Simulation summary

Task: estimate the r²SCAN result for tetragonal intermetallic ScIr$_{5}$Ga$_{4}$ [P4/mmm] (remark: metallic, and in good metals electrons carry most of the heat).
Answer: bulk over shear modulus 2.60, longitudinal sound speed 4.83 km/s, transverse sound speed 2.43 km/s, mean sound speed 2.73 km/s, Debye temperature 334 K and minimum lattice thermal conductivity 0.91 W/(m K)

Task: estimate the r²SCAN result for rhombohedral intermetallic Sr$_{3}$Ni$_{2}$Rh$_{7}$ [R-3m] (remark: metallic, and in good metals electrons carry most of the heat).
Answer: bulk over shear modulus 2.62, longitudinal sound speed 4.71 km/s, transverse sound speed 2.37 km/s, mean sound speed 2.66 km/s, Debye temperature 304 K and minimum lattice thermal conductivity 0.78 W/(m K)

Q: What does r²SCAN+U give for triclinic FeP$_{4}$O$_{11}$ (iron(II) ultraphosphate) [P-1]?
A: The bulk over shear modulus is 1.07, the longitudinal sound speed is 4.91 km/s, the transverse sound speed is 3.17 km/s, the mean sound speed is 3.48 km/s, the Debye temperature is 443 K and the minimum lattice thermal conductivity is 1.1 W/(m K).

Q: What does r²SCAN+rVV10 give for orthorhombic Ca$_{2}$BiSb$_{2}$ (calcium bismuth antimonide) [Immm] (remark: metallic, and in good metals electrons carry most of the heat)?
A: The bulk over shear modulus is 2.22, the longitudinal sound speed is 3.57 km/s, the transverse sound speed is 1.89 km/s, the mean sound speed is 2.12 km/s, the Debye temperature is 203 K and the minimum lattice thermal conductivity is 0.42 W/(m K).

Task: estimate the r²SCAN result for triclinic La$_{2}$AgPdO$_{6}$ (lanthanum silver palladium oxide) [P-1].
Answer: bulk over shear modulus 3.37, longitudinal sound speed 5.35 km/s, transverse sound speed 2.47 km/s, mean sound speed 2.78 km/s, Debye temperature 348 K and minimum lattice thermal conductivity 1.0 W/(m K)

Q: What does r²SCAN give for rhombohedral Cu$_{3}$Ir$_{3}$S$_{8}$ (copper iridium sulfide) [R-3m] (remark: metallic, and in good metals electrons carry most of the heat)?
A: The bulk over shear modulus is 3.01, the longitudinal sound speed is 4.80 km/s, the transverse sound speed is 2.30 km/s, the mean sound speed is 2.59 km/s, the Debye temperature is 300 K and the minimum lattice thermal conductivity is 0.79 W/(m K).

Task: estimate the r²SCAN+rVV10 result for SnSeS [Pmn21].
Answer: bulk over shear modulus 1.57, longitudinal sound speed 3.45 km/s, transverse sound speed 2.03 km/s, mean sound speed 2.25 km/s, Debye temperature 229 K and minimum lattice thermal conductivity 0.49 W/(m K)

Q: What does r²SCAN give for RhPd3As8 [R-3] (remark: metallic, and in good metals electrons carry most of the heat)?
A: The bulk over shear modulus is 2.40, the longitudinal sound speed is 5.05 km/s, the transverse sound speed is 2.61 km/s, the mean sound speed is 2.93 km/s, the Debye temperature is 332 K and the minimum lattice thermal conductivity is 0.83 W/(m K).

Q: What does r²SCAN give for tetragonal Ba$_{2}$In$_{4}$GaGe$_{3}$ (barium indium gallium germanide) [P-4m2] (remark: metallic, and in good metals electrons carry most of the heat)?
A: The bulk over shear modulus is 4.42, the longitudinal sound speed is 3.12 km/s, the transverse sound speed is 1.30 km/s, the mean sound speed is 1.47 km/s, the Debye temperature is 146 K and the minimum lattice thermal conductivity is 0.35 W/(m K).

Q: What does r²SCAN give for monoclinic K$_{2}$Na$_{3}$P$_{3}$O$_{10}$ [C2/c]?
A: The bulk over shear modulus is 1.68, the longitudinal sound speed is 5.39 km/s, the transverse sound speed is 3.10 km/s, the mean sound speed is 3.45 km/s, the Debye temperature is 425 K and the minimum lattice thermal conductivity is 1.1 W/(m K).

Q: What does r²SCAN give for CaTiO3 [R-3]?
A: The bulk over shear modulus is 2.28, the longitudinal sound speed is 7.99 km/s, the transverse sound speed is 4.20 km/s, the mean sound speed is 4.70 km/s, the Debye temperature is 610 K and the minimum lattice thermal conductivity is 1.7 W/(m K).
In the lab, CaTiO3 (Pnma) shows a Debye temperature of 750 K (calorimetric, from low-temperature heat capacity). In the lab, CaTiO3 (orthorhombic, Pnma) shows a longitudinal speed of sound of 8.84 km/s (polycrystal) and a transverse speed of sound of 5.07 km/s (polycrystal).

Q: What does r²SCAN give for monoclinic Y$_{5}$NbN$_{6}$ (yttrium niobium nitride) [C2/m] (remark: metallic, and in good metals electrons carry most of the heat)?
A: The bulk over shear modulus is 1.36, the longitudinal sound speed is 7.75 km/s, the transverse sound speed is 4.72 km/s, the mean sound speed is 5.21 km/s, the Debye temperature is 648 K and the minimum lattice thermal conductivity is 1.7 W/(m K).

Task: estimate the r²SCAN result for orthorhombic Y$_{4}$AuSe$_{3}$ (yttrium gold selenide) [Cmmm] (remark: metallic, and in good metals electrons carry most of the heat).
Answer: bulk over shear modulus 1.99, longitudinal sound speed 4.29 km/s, transverse sound speed 2.35 km/s, mean sound speed 2.62 km/s, Debye temperature 268 K and minimum lattice thermal conductivity 0.59 W/(m K)

Task: estimate the r²SCAN result for orthorhombic intermetallic ScMg$_{2}$Au [Cmcm] (remark: metallic, and in good metals electrons carry most of the heat).
Answer: bulk over shear modulus 3.67, longitudinal sound speed 4.02 km/s, transverse sound speed 1.80 km/s, mean sound speed 2.03 km/s, Debye temperature 219 K and minimum lattice thermal conductivity 0.56 W/(m K)

Task: estimate the r²SCAN result for tetragonal intermetallic Sr$_{2}$MgRh$_{4}$Ga$_{3}$ [P-4m2] (remark: metallic, and in good metals electrons carry most of the heat).
Answer: bulk over shear modulus 2.66, longitudinal sound speed 4.54 km/s, transverse sound speed 2.27 km/s, mean sound speed 2.55 km/s, Debye temperature 283 K and minimum lattice thermal conductivity 0.70 W/(m K)

Task: estimate the r²SCAN result for monoclinic TlThF$_{5}$ (thallium thorium fluoride) [P2$_{1}$/c].
Answer: bulk over shear modulus 2.30, longitudinal sound speed 3.01 km/s, transverse sound speed 1.58 km/s, mean sound speed 1.77 km/s, Debye temperature 207 K and minimum lattice thermal conductivity 0.53 W/(m K)

Q: What does r²SCAN give for orthorhombic Ca$_{4}$InGe$_{3}$ (calcium indium germanide) [Pmm2] (remark: metallic, and in good metals electrons carry most of the heat)?
A: The bulk over shear modulus is 1.36, the longitudinal sound speed is 4.89 km/s, the transverse sound speed is 2.98 km/s, the mean sound speed is 3.29 km/s, the Debye temperature is 330 K and the minimum lattice thermal conductivity is 0.68 W/(m K).

Q: What does r²SCAN give for cubic intermetallic Nb$_{6}$RuAl [Pm-3] (remark: metallic, and in good metals electrons carry most of the heat)?
A: The bulk over shear modulus is 2.28, the longitudinal sound speed is 6.08 km/s, the transverse sound speed is 3.20 km/s, the mean sound speed is 3.58 km/s, the Debye temperature is 413 K and the minimum lattice thermal conductivity is 1.0 W/(m K).

Q: What does r²SCAN give for Sr3Zn2Ga4 [C2/m] (remark: metallic, and in good metals electrons carry most of the heat)?
A: The bulk over shear modulus is 2.04, the longitudinal sound speed is 3.73 km/s, the transverse sound speed is 2.03 km/s, the mean sound speed is 2.26 km/s, the Debye temperature is 229 K and the minimum lattice thermal conductivity is 0.50 W/(m K).

Q: What does r²SCAN give for orthorhombic intermetallic Ba$_{4}$Pt$_{3}$Zn [Pmm2] (remark: metallic, and in good metals electrons carry most of the heat)?
A: The bulk over shear modulus is 2.47, the longitudinal sound speed is 2.62 km/s, the transverse sound speed is 1.34 km/s, the mean sound speed is 1.50 km/s, the Debye temperature is 142 K and the minimum lattice thermal conductivity is 0.30 W/(m K).

Task: estimate the r²SCAN result for triclinic Cs$_{2}$HgB$_{9}$Se$_{9}$ [P-1].
Answer: bulk over shear modulus 2.57, longitudinal sound speed 2.17 km/s, transverse sound speed 1.10 km/s, mean sound speed 1.23 km/s, Debye temperature 124 K and minimum lattice thermal conductivity 0.28 W/(m K)

Q: What does r²SCAN+U give for monoclinic SrCa$_{3}$Mn$_{4}$O$_{12}$ (strontium calcium manganese oxide) [Pm]?
A: The bulk over shear modulus is 1.73, the longitudinal sound speed is 8.32 km/s, the transverse sound speed is 4.75 km/s, the mean sound speed is 5.28 km/s, the Debye temperature is 719 K and the minimum lattice thermal conductivity is 2.1 W/(m K).

Task: estimate the r²SCAN result for Rh2SbAs [Pmn21] (remark: metallic, and in good metals electrons carry most of the heat).
Answer: bulk over shear modulus 2.62, longitudinal sound speed 4.95 km/s, transverse sound speed 2.49 km/s, mean sound speed 2.80 km/s, Debye temperature 323 K and minimum lattice thermal conductivity 0.83 W/(m K)

Task: estimate the r²SCAN+U result for Fe9Al15O32 [C2].
Answer: bulk over shear modulus 2.42, longitudinal sound speed 8.56 km/s, transverse sound speed 4.42 km/s, mean sound speed 4.95 km/s, Debye temperature 689 K and minimum lattice thermal conductivity 2.1 W/(m K)

Q: What does r²SCAN give for rhombohedral Gd$_{2}$PtAl$_{6}$Si$_{4}$ (gadolinium platinum aluminum silicide) [R-3m] (remark: metallic, and in good metals electrons carry most of the heat)?
A: The bulk over shear modulus is 1.69, the longitudinal sound speed is 5.63 km/s, the transverse sound speed is 3.24 km/s, the mean sound speed is 3.60 km/s, the Debye temperature is 397 K and the minimum lattice thermal conductivity is 0.93 W/(m K).

Task: estimate the r²SCAN result for orthorhombic Ca$_{3}$RhSi$_{3}$ (calcium rhodium silicide) [Cmcm] (remark: metallic, and in good metals electrons carry most of the heat).
Answer: bulk over shear modulus 1.58, longitudinal sound speed 6.26 km/s, transverse sound speed 3.67 km/s, mean sound speed 4.07 km/s, Debye temperature 439 K and minimum lattice thermal conductivity 0.99 W/(m K)

Task: estimate the r²SCAN result for monoclinic La$_{2}$Fe$_{2}$C$_{3}$ (lanthanum iron carbide) [C2/m] (remark: metallic, and in good metals electrons carry most of the heat).
Answer: bulk over shear modulus 1.93, longitudinal sound speed 5.03 km/s, transverse sound speed 2.79 km/s, mean sound speed 3.11 km/s, Debye temperature 376 K and minimum lattice thermal conductivity 0.98 W/(m K)

Task: estimate the r²SCAN result for monoclinic intermetallic Ba$_{2}$Zn$_{3}$Ga [Cm] (remark: metallic, and in good metals electrons carry most of the heat).
Answer: bulk over shear modulus 1.96, longitudinal sound speed 3.07 km/s, transverse sound speed 1.69 km/s, mean sound speed 1.89 km/s, Debye temperature 185 K and minimum lattice thermal conductivity 0.39 W/(m K)

Q: What does r²SCAN give for tetragonal intermetallic Pt$_{2}$AuGa [P4/mmm] (remark: metallic, and in good metals electrons carry most of the heat)?
A: The bulk over shear modulus is 4.18, the longitudinal sound speed is 3.86 km/s, the transverse sound speed is 1.64 km/s, the mean sound speed is 1.86 km/s, the Debye temperature is 222 K and the minimum lattice thermal conductivity is 0.64 W/(m K).

Q: What does r²SCAN give for tetragonal intermetallic Sr$_{2}$LaZn$_{2}$ [P4/mbm] (remark: metallic, and in good metals electrons carry most of the heat)?
A: The bulk over shear modulus is 1.73, the longitudinal sound speed is 3.36 km/s, the transverse sound speed is 1.92 km/s, the mean sound speed is 2.13 km/s, the Debye temperature is 199 K and the minimum lattice thermal conductivity is 0.39 W/(m K).

Task: estimate the r²SCAN result for orthorhombic LaInS$_{3}$ (lanthanum indium sulfide) [Pnma].
Answer: bulk over shear modulus 2.03, longitudinal sound speed 5.02 km/s, transverse sound speed 2.73 km/s, mean sound speed 3.05 km/s, Debye temperature 323 K and minimum lattice thermal conductivity 0.74 W/(m K)

Task: estimate the r²SCAN result for Ca2Pd4Ga3Si [P-4m2] (remark: metallic, and in good metals electrons carry most of the heat).
Answer: bulk over shear modulus 5.24, longitudinal sound speed 4.13 km/s, transverse sound speed 1.61 km/s, mean sound speed 1.83 km/s, Debye temperature 206 K and minimum lattice thermal conductivity 0.59 W/(m K)